When In3Ga3As4Sb2 in P3m1 is calculated with PBEsol, the G_VRH is 28.60 GPa, the E_Hill is 73.05 GPa, the elastic constant C11 is 96.71 GPa, the elastic constant C12 is 34.74 GPa, the elastic constant C13 is 29.68 GPa and the elastic constant C33 is 110.3 GPa.
When TaVC2 in Pmmn is calculated with PET-OMAD-S (machine-learned potential), the G_VRH is 168.1 GPa, the E_Hill is 422.4 GPa, the polycrystalline Poisson's ratio ν (Hill average) is 0.257, the longitudinal wave speed cL in a polycrystal is 6.929 km s⁻¹, the polycrystalline shear wave velocity is 3.964 km s⁻¹ and the ΘD (elastic) is 610.0 K.
When As1 P3 Ra2 Zn4 in Amm2 is calculated with PET-MAD-S 1.6 (machine-learned potential), the G_VRH is 26.59 GPa, the E_Hill is 68.18 GPa, the polycrystalline Poisson's ratio ν (Hill average) is 0.282, the longitudinal wave speed cL in a polycrystal is 3.707 km s⁻¹, the polycrystalline shear wave velocity is 2.042 km s⁻¹ and the ΘD (elastic) is 238.4 K.
We ran PBEsol on C1 Hf1 N3 Zr3 in Pmm2 and found that its G_VRH is 172.6 GPa, its E_Hill is 425.1 GPa, its polycrystalline Poisson's ratio ν (Hill average) is 0.232, its longitudinal wave speed cL in a polycrystal is 7.490 km s⁻¹, its polycrystalline shear wave velocity is 4.426 km s⁻¹ and its ΘD (elastic) is 638.9 K.
When Mg4RhAg in P4/mmm is calculated with MACE-MPA-0 (machine-learned potential), the G_VRH is 29.89 GPa, the E_Hill is 77.18 GPa, the elastic constant C11 is 86.96 GPa, the elastic constant C12 is 58.75 GPa, the elastic constant C13 is 52.06 GPa and the elastic constant C33 is 65.72 GPa.
When ordered Sn0.4Ge0.2Si0.4 in R-3m is calculated with PET-MAD-S 1.6 (machine-learned potential), the G_VRH is 29.78 GPa, the E_Hill is 76.41 GPa, the elastic constant C11 is 98.27 GPa, the elastic constant C12 is 38.07 GPa, the elastic constant C13 is 33.88 GPa and the elastic constant C33 is 121.3 GPa.
We ran PET-OMat-S (machine-learned potential) on As1 B4 P2 Sb1 in P-4m2 and found that its G_VRH is 114.5 GPa, its E_Hill is 265.5 GPa, its elastic constant C11 is 289.2 GPa, its elastic constant C12 is 31.35 GPa, its elastic constant C13 is 67.58 GPa and its elastic constant C33 is 257.1 GPa.
We ran rVV10 on Rh3P3I5F in P31m and found that its G_VRH is 15.87 GPa, its E_Hill is 42.00 GPa, its elastic constant C11 is 93.76 GPa, its elastic constant C12 is 35.52 GPa, its elastic constant C13 is 17.41 GPa and its elastic constant C33 is 50.72 GPa.
When InAl2P2Sb in P3m1 is calculated with PET-OMAD-S (machine-learned potential), the G_VRH is 27.00 GPa, the E_Hill is 71.05 GPa, the elastic constant C11 is 98.14 GPa, the elastic constant C12 is 48.02 GPa, the elastic constant C13 is 39.13 GPa and the elastic constant C33 is 131.7 GPa.
We ran MACE-MPA-0 (machine-learned potential) on Ag2MnSiS3Se in Cm and found that its G_VRH is 14.44 GPa, its E_Hill is 39.72 GPa, its polycrystalline Poisson's ratio ν (Hill average) is 0.375, its longitudinal wave speed cL in a polycrystal is 4.072 km s⁻¹, its polycrystalline shear wave velocity is 1.821 km s⁻¹ and its ΘD (elastic) is 216.4 K.
We ran PET-OMat-S (machine-learned potential) on Ni1 V2 in Fmmm and found that its G_VRH is 60.12 GPa, its E_Hill is 163.0 GPa, its polycrystalline Poisson's ratio ν (Hill average) is 0.356, its longitudinal wave speed cL in a polycrystal is 6.115 km s⁻¹, its polycrystalline shear wave velocity is 2.893 km s⁻¹ and its ΘD (elastic) is 419.0 K.
When Al3 Ir2 Rh1 in Cmmm is calculated with PET-OMat-S (machine-learned potential), the G_VRH is 99.20 GPa, the E_Hill is 257.9 GPa, the polycrystalline Poisson's ratio ν (Hill average) is 0.300, the longitudinal wave speed cL in a polycrystal is 5.485 km s⁻¹, the polycrystalline shear wave velocity is 2.933 km s⁻¹ and the ΘD (elastic) is 408.2 K.
We ran MACE-MPA-0 (machine-learned potential) on Cu4 S2 Se1 Sn2 Te3 in P1 and found that its G_VRH is 14.34 GPa, its E_Hill is 38.82 GPa, its highest Γ-point phonon frequency of the simulation cell is 264.6 1/cm, its E_mix (ref. Cu2SnSSe2 and Cu2SnSTe2, both Cmc21) is 3.476 meV per atom, its polycrystalline Poisson's ratio ν (Hill average) is 0.353 and its longitudinal wave speed cL in a polycrystal is 3.378 km s⁻¹.
We ran PET-OMat-S (machine-learned potential) on Na2 Se4 Sn1 Zn1 in I-42m and found that its G_VRH is 6.36 GPa, its E_Hill is 17.82 GPa, its elastic constant C11 is 34.28 GPa, its elastic constant C12 is 30.11 GPa, its elastic constant C13 is 22.39 GPa and its elastic constant C33 is 51.00 GPa.
We ran r2SCAN on Cd6 S1 Te5 in I222 and found that its G_VRH is 18.69 GPa, its E_Hill is 49.65 GPa, its highest Γ-point phonon frequency of the simulation cell is 251.0 1/cm, its E_mix (ref. CdTe and CdS, both P3121) is 17.19 meV per atom, its polycrystalline Poisson's ratio ν (Hill average) is 0.329 and its longitudinal wave speed cL in a polycrystal is 3.427 km s⁻¹.
When As1 Ba2 Cl1 in P4/mmm is calculated with PET-MAD-S 1.6 (machine-learned potential), the G_VRH is 21.93 GPa, the E_Hill is 54.00 GPa, the elastic constant C11 is 57.22 GPa, the elastic constant C12 is 25.27 GPa, the elastic constant C13 is 8.24 GPa and the elastic constant C33 is 107.2 GPa.
When Mg2CdHgZnS5 in Cm is calculated with PBEsol, the G_VRH is 19.62 GPa, the E_Hill is 53.24 GPa, the highest Γ-point phonon frequency of the simulation cell is 352.2 1/cm, the E_mix (ref. Mg2Hg2ZnS5 and Mg2Cd2ZnS5, both Cm) is 0.314 meV per atom, the polycrystalline Poisson's ratio ν (Hill average) is 0.357 and the longitudinal wave speed cL in a polycrystal is 4.535 km s⁻¹.
When Cd3SSeTe in P3m1 is calculated with PET-OMat-S (machine-learned potential), the G_VRH is 13.86 GPa, the E_Hill is 37.50 GPa, the elastic constant C11 is 65.12 GPa, the elastic constant C12 is 31.64 GPa, the elastic constant C13 is 29.30 GPa and the elastic constant C33 is 70.73 GPa.
We ran PBEsol on In1 Lu1 Se2 in R3m and found that its G_VRH is 23.75 GPa, its E_Hill is 60.23 GPa, its elastic constant C11 is 71.01 GPa, its elastic constant C12 is 23.87 GPa and its elastic constant C13 is 27.88 GPa.
We ran PBEsol on I1 Li4 N1 in R-3m and found that its G_VRH is 23.29 GPa, its E_Hill is 57.71 GPa, its elastic constant C11 is 70.48 GPa, its elastic constant C12 is 29.65 GPa and its elastic constant C13 is 16.06 GPa.
When CdAl2SeTe3 in P1 is calculated with MACE-MPA-0 (machine-learned potential), the G_VRH is 16.67 GPa, the E_Hill is 42.33 GPa, the polycrystalline Poisson's ratio ν (Hill average) is 0.270, the longitudinal wave speed cL in a polycrystal is 3.381 km s⁻¹, the polycrystalline shear wave velocity is 1.898 km s⁻¹ and the ΘD (elastic) is 197.6 K.
We ran BEEF-vdW on In1 O2 Rb1 in R-3m and found that its G_VRH is 42.84 GPa, its E_Hill is 109.0 GPa, its elastic constant C11 is 151.4 GPa, its elastic constant C12 is 62.44 GPa and its elastic constant C13 is 34.97 GPa.
When ZnPt2In in Cmcm is calculated with SevenNet-0 (machine-learned potential), the G_VRH is 11.92 GPa, the E_Hill is 34.80 GPa, the polycrystalline Poisson's ratio ν (Hill average) is 0.460, the longitudinal wave speed cL in a polycrystal is 3.346 km s⁻¹, the polycrystalline shear wave velocity is 0.912 km s⁻¹ and the ΘD (elastic) is 121.6 K.
When CeNI in P4/nmm is calculated with MACE-MPA-0+D3(BJ) (machine-learned potential), the G_VRH is 26.53 GPa, the E_Hill is 63.82 GPa, the elastic constant C11 is 116.1 GPa, the elastic constant C12 is 23.31 GPa, the elastic constant C13 is 12.18 GPa and the elastic constant C33 is 39.57 GPa.